Simulation summary

formula  space group  case  experimental value  functional  remark  result
MnV2O5  Cmcm  (023) surface  -  r2SCAN+U  -  surface energy 0.77 J/m²
orthorhombic Sc$_2$GaAs  Cmcm, orthorhombic  -  -  DFT-r2SCAN  -  energy of formation -1.13 eV per atom
hexagonal Ti$_2$CrB$_6$  P6/mmm, hexagonal  -  -  DFT-r2SCAN  -  shear modulus 235 GPa; Young's modulus 534 GPa
rhombohedral Th$_3$AsN$_3$  R3m, rhombohedral  -  -  r2SCAN+rVV10  -  energy of formation -1.86 eV per atom
trigonal Sc$_3$Ni$_2$Ir  P$\bar{3}$m1, trigonal  -  -  r2SCAN+rVV10  -  net moment 0.02 μB per atom
α-Zr$_5$Si$_4$  -  -  density = 5.682 g/cm³ (X-ray)  DFT-r2SCAN  -  density 5.67 g/cm³; energy above competing phases 0 meV/atom; cohesive energy 6.19 eV/atom; states at Fermi level 0.52 per eV per atom
cubic Ti$_4$C$_3$N(100)  Pm$\bar{3}$m, cubic  -  -  DFT-r2SCAN  on the Ti2CN side of (100), O next to Ti, H to C and Ti  barrier to splitting adsorbed H2O in r2SCAN 0.42 eV; transition-state energy for splitting H2O in r2SCAN -0.156 eV
orthorhombic Ti$_3$SnO(130)  Cmcm, orthorhombic  -  -  DFT-r2SCAN  on (130), next to Ti  barrier to splitting adsorbed NH3 in r2SCAN 0.67 eV; energy of NH3's fragments side by side in r2SCAN -1.81 eV; transition-state energy for splitting NH3 in r2SCAN -0.412 eV
Zn4TeSe2S  I-4  -  -  HSE06+D3  -  energy of formation -0.76 eV per atom
tetragonal Mg$_2$CdZn$_2$Te$_5$  I$\bar{4}$m2, tetragonal  -  -  r2SCAN+rVV10  -  bulk modulus 44 GPa
orthorhombic CdSiN$_2$(010)  Pmc2$_1$, orthorhombic  -  -  the study of adsorption in HSE06 (starting from r2SCAN's structures)  -  adsorption energy of CO by HSE06 -0.73 eV
orthorhombic Hf$_3$HgN(130)  Cmcm, orthorhombic  -  -  DFT-r2SCAN  -  surface energy 1.81 J/m²
orthorhombic NiTi$_2$O$_5$  Cmcm, orthorhombic  -  -  DFT-r2SCAN  -  calculated least direct gap 1.56 eV
orthorhombic Ti$_4$GaN$_2$  Cmcm, orthorhombic  -  -  DFT-r2SCAN  -  density 5.43 g/cm³; cohesive energy 5.83 eV/atom; states at Fermi level 0.417 per eV per atom
tetragonal CuBe$_2$GaS$_4$  I$\bar{4}$, tetragonal  -  -  r2SCAN+rVV10  -  density 3.58 g/cm³; energy above competing phases 14 meV/atom; cohesive energy 4.36 eV/atom
C15 YIr$_2$(311)  -  -  -  DFT-r2SCAN  -  work function 3.97 eV
orthorhombic ThWSi$_2$(010)  Pnma, orthorhombic  -  -  DFT (LDA)  -  surface energy 1.80 J/m²
SrScPt  P4/nmm  (001) surface  -  r2SCAN+rVV10  -  surface energy 0.43 J/m²
trigonal BiSb$_2$Te$_3$  P$\bar{3}$m1, trigonal  -  -  rev-vdW-DF2  -  density 6.95 g/cm³; energy above competing phases 2 meV/atom; states at Fermi level 0.02 per eV per atom
hexagonal Ho$_2$NiSi$_3$  P6/mmm, hexagonal  -  -  DFT-r2SCAN  -  shear modulus 82 GPa; Young's modulus 200 GPa
chalcopyrite LiAlTe$_2$(110)  -  -  -  the study of adsorption in HSE06 (starting from r2SCAN's structures)  -  adsorption energy of H by HSE06 0.78 eV
tetragonal RbLa$_{20}$Ag$_3$S$_{32}$(312)  I$\bar{4}$, tetragonal  -  -  DFT-r2SCAN  -  surface energy 0.65 J/m²
orthorhombic In(SH)S  Pmn2$_1$, orthorhombic  -  -  DFT-HSE06  -  calculated least direct gap 1.95 eV; calculated band gap with spin-orbit coupling 1.95 eV
red lead (Pb$_3$O$_4$)  -  Na interstitial (Na$_{\mathrm{i}}$)  -  the study of a defect (r2SCAN, against HSE06's band edges)  -  defect's formation energy in mid-gap, under the growth that favours it 1.07 eV; interstitial's formation energy in mid-gap, from its element -1.49 eV
orthorhombic GdNiGa$_2$(112)  Cmcm, orthorhombic  -  -  DFT-r2SCAN  -  surface energy 1.34 J/m²
triclinic Sb$_8$Se$_9$S$_3$  P$\bar{1}$, triclinic  Ag interstitial (Ag$_{\mathrm{i}}$)  -  the study of a defect (r2SCAN+rVV10, against HSE06's band edges)  -  defect's formation energy in mid-gap, under the growth that favours it 0.49 eV; interstitial's formation energy in mid-gap, from its element 0.49 eV
cubic Ta$_3$Al$_2$N(221)  P4$_1$32, cubic  -  -  r2SCAN+rVV10  -  surface energy 2.59 J/m²
Ca2AgTaO6  P21/m  Ru on Ta's site  -  the study of a defect (r2SCAN, against HSE06's band edges)  -  defect's formation energy in mid-gap, under the growth that favours it -0.54 eV
Ba3CuAu2  Pnma  -  -  r2SCAN+rVV10  -  density 7.41 g/cm³; energy above competing phases 26 meV/atom; cohesive energy 3.57 eV/atom; states at Fermi level 0.69 per eV per atom
orthorhombic CsAgCO$_3$  Ibca, orthorhombic  -  -  DFT-HSE06  -  calculated band gap 4.03 eV
orthorhombic Pr$_3$CuSi$_2$(100)  Pnma, orthorhombic  -  -  DFT-r2SCAN  -  work function 3.08 eV
FeCo6Si3  P21/m  -  -  DFT-r2SCAN  -  volume 10.7 Å³ per atom